Simulation summary

Task: estimate the HSE06 result for AlBeGaTe4 in I-4, no. 82.
Answer: net spin moment 0.00 Bohr magnetons per atom

Q: What does r²SCAN+rVV10 give for AuRb3Sn4 in Pmmn, no. 59?
A: The net spin moment is 0.00 Bohr magnetons per atom.

Q: What does r2SCAN give for CoGa8Lu2 in P4/mmm, no. 123?
A: The net spin moment is 0.00 Bohr magnetons per atom.

Task: estimate the HSE06 result for AsGaO4 in C2221, no. 20.
Answer: net spin moment 0.00 Bohr magnetons per atom

Q: What does r²SCAN+rVV10 give for InPb4Te5 in I4/mmm, no. 139?
A: The net spin moment is 0.00 Bohr magnetons per atom.

Q: What does r2SCAN give for As2BaCu3 in C2/m, no. 12?
A: The net spin moment is 0.00 Bohr magnetons per atom.

Q: What does r2SCAN give for AlGa2Y6 in Immm, no. 71?
A: The net spin moment is 0.00 Bohr magnetons per atom.

Q: What does PBEsol give for B2Ir3Th in P6/mmm, no. 191?
A: The net spin moment is 0.00 Bohr magnetons per atom.